## Tl$_2$InNpBr$_8$ [No. 10]
r2SCAN+U results
computed smallest direct gap: 1.71 eV
computed electronic band gap E$_g$ with SOC included: 1.32 eV

## Zr$_4$Ga$_2$CN [No. 164]
DFT-r2SCAN results
unscreened Drude plasma energy: 3.54 eV
smallest principal Drude plasma energy ħω_p: 2.79 eV
first (lowest) plasmon energy: 15.72 eV
absorptance averaged over the solar spectrum in the opaque limit: 46 %
daylight transmission at 10 nm thickness: 22 %
energy width ΔE of the hyperbolic window: 0.00 eV

## Li$_2$ZrAs$_2$ [No. 164]
DFT-r2SCAN results
formation energy from the elements: -1.03 eV/atom

## K3CrRh2Se6 [C2/m]
DFT-r2SCAN results
largest sphere-integrated spin magnetic moment: 2.93 μB